First-principles data

Crystal & Symmetry & Case & Theory & Work function [eV] \\
\hline
Ge1 S2 Si1 Y4 (100) & I-4m2 & t$_{film}$ = 8.5 Å & r²SCAN+SOC & 3.6 \\
Au1 Ge1 La2 (110) & P4/mmm & t$_{film}$ = 7.7 Å & BEEF-vdW & 3.6 \\
Li1 O3 Ru1 (001) & Pnma & t$_{film}$ = 10.0 Å & r²SCAN+D3(BJ)-ATM & 5.8 \\
Ag4Cu & P4/nmm & (100) surface, 11.4 Å film & r²SCAN+D3(BJ) & 4.2 \\
Ge1 Ni1 Ta1 (010) & Pnma & t$_{film}$ = 3.7 Å & GGA-PBEsol & 4.6 \\
Au3 Cu1 Pd2 Sn6 (110) & C2/m & t$_{film}$ = 12.3 Å & r²SCAN+SOC & 4.5 \\
Co1 Rh4 (110) & I4/m & t$_{film}$ = 4.2 Å & HSE06 hybrid DFT & 4.3 \\
MoNi2Si3 & R3m & (11-20) surface, 3.7 Å film & GGA-PBEsol & 4.7 \\